{"formula": "Ti3Ru2Al3", "sg": "Pmm2, #25", "case": "uniaxial [100] strain of +1.6%", "xc": "PBE", "N(E) within ~0.2 eV of EF [states/eV per atom]": 0.826, "degree of spin polarisation around EF [%]": -4.56, "largest on-site spin moment [Bohr magnetons]": 0.308, "strain energy per atom [meV/atom]": 1.242, "applied uniaxial stress (σ > 0 for tension) [GPa]": 1.547}
{"formula": "CrFeB8", "sg": "C2/m, #12", "xc": "PBE", "N(E) within ~0.2 eV of EF [states/eV per atom]": 0.117}
{"formula": "V6AlSb", "sg": "Pm-3, #200", "xc": "PBEsol", "N(E) within ~0.2 eV of EF [states/eV per atom]": 1.447}
{"formula": "CrBrCl", "sg": "P4/nmm", "xc": "PBEsol", "N(E) within ~0.2 eV of EF [states/eV per atom]": 1.389, "degree of spin polarisation around EF [%]": 100, "largest on-site spin moment [Bohr magnetons]": 3.843}
{"formula": "RhAl", "sg": "Pm-3m, #221", "case": "lattice fixed to that of NiAl", "xc": "WC", "N(E) within ~0.2 eV of EF [states/eV per atom]": 0.219, "average electron speed at the Fermi level [10⁵ m/s]": 6.454}
{"formula": "LiPt6Zn", "sg": "P4/mmm, #123", "xc": "PBE", "N(E) within ~0.2 eV of EF [states/eV per atom]": 0.682}
{"formula": "GeSi2C2", "sg": "R3m", "xc": "LDA", "N(E) within ~0.2 eV of EF [states/eV per atom]": 0.208}
{"formula": "FeCoNi", "sg": "Imm2", "case": "+2% biaxial strain in the (001) plane", "xc": "LDA", "N(E) within ~0.2 eV of EF [states/eV per atom]": 1.263, "average electron speed at the Fermi level [10⁵ m/s]": 2.321, "degree of spin polarisation around EF [%]": -71.89, "largest on-site spin moment [Bohr magnetons]": 2.548}
{"formula": "SrCaFe2O6", "sg": "P4/mmm", "case": "-1.5% biaxial strain in the (100) plane", "xc": "PBE", "N(E) within ~0.2 eV of EF [states/eV per atom]": 0.223, "degree of spin polarisation around EF [%]": -33.47, "largest on-site spin moment [Bohr magnetons]": 2.698, "average in-plane normal stress (+ tensile, − compressive) [GPa]": -3.435}
{"formula": "Ti3Zr3C4", "sg": "P3m1, #156", "xc": "r2SCAN", "N(E) within ~0.2 eV of EF [states/eV per atom]": 0.262}
{"formula": "PtAgNiAl", "sg": "Pmmm, #47", "xc": "SCAN", "N(E) within ~0.2 eV of EF [states/eV per atom]": 0.281, "average electron speed at the Fermi level [10⁵ m/s]": 4.115}
{"formula": "ScTi3C4", "sg": "Cmmm, #65", "case": "(010) biaxial strain, ε∥ = +3%, ε⊥ = 0", "xc": "TPSS", "N(E) within ~0.2 eV of EF [states/eV per atom]": 0.285}
{"formula": "TmMg", "sg": "Pm-3m", "xc": "PW91", "remark": "doubtful: the average over energy may be far from the value at the Fermi level itself, and can even change the other way", "N(E) within ~0.2 eV of EF [states/eV per atom]": 4.109, "average electron speed at the Fermi level [10⁵ m/s]": 0.947, "degree of spin polarisation around EF [%]": -79.86}
{"formula": "IrNi3Ge2Si2", "sg": "Pm, #6", "xc": "PBE", "N(E) within ~0.2 eV of EF [states/eV per atom]": 0.284}
{"formula": "TiMoCu2", "sg": "P4mm, #99", "xc": "r2SCAN", "N(E) within ~0.2 eV of EF [states/eV per atom]": 0.976, "average electron speed at the Fermi level [10⁵ m/s]": 2.255}
{"formula": "ReMoSTe3", "sg": "P3m1, #156", "xc": "LDA", "N(E) within ~0.2 eV of EF [states/eV per atom]": 0.685}
{"formula": "Fe2Pt3Ni3", "sg": "P-4m2, #115", "xc": "PBEsol", "N(E) within ~0.2 eV of EF [states/eV per atom]": 0.814, "degree of spin polarisation around EF [%]": -55.77, "largest on-site spin moment [Bohr magnetons]": 3.191}
{"formula": "MnGa2S4", "case": "two-dimensional crystal, ε_biax = +1.5% in plane", "xc": "PBE+rVV10L", "N(E) within ~0.2 eV of EF [states/eV per atom]": 0.272, "degree of spin polarisation around EF [%]": 19.04, "largest on-site spin moment [Bohr magnetons]": 3.987}
{"formula": "NbTaCr2N2", "sg": "P4mm, #99", "xc": "RPBE", "remark": "doubtful: the average over energy may be far from the value at the Fermi level itself, and can even change the other way", "N(E) within ~0.2 eV of EF [states/eV per atom]": 0.364}
{"formula": "CrB-type NiB", "case": "uniaxial [001] strain of +1.5%", "xc": "LDA", "N(E) within ~0.2 eV of EF [states/eV per atom]": 0.274, "average electron speed at the Fermi level [10⁵ m/s]": 4.978, "strain energy per atom [meV/atom]": 1.474, "applied uniaxial stress (σ > 0 for tension) [GPa]": 4.169}
{"formula": "Ti2HgN2", "sg": "P4mm, #99", "xc": "LDA", "N(E) within ~0.2 eV of EF [states/eV per atom]": 0.442}
{"formula": "famatinite Cu3SbS4", "sg": "I-42m", "case": "-1.5% biaxial strain in the (100) plane", "xc": "PBEsol", "N(E) within ~0.2 eV of EF [states/eV per atom]": 0.237, "strain energy per atom [meV/atom]": 2.286, "average in-plane normal stress (+ tensile, − compressive) [GPa]": -1.223}
{"formula": "WMoN2", "sg": "Pmc21", "case": "+3% biaxial strain in the (100) plane", "xc": "PBE", "N(E) within ~0.2 eV of EF [states/eV per atom]": 0.463}
{"formula": "WNbSe2Te2", "sg": "P3m1", "xc": "PBE+D3(BJ)", "N(E) within ~0.2 eV of EF [states/eV per atom]": 0.582}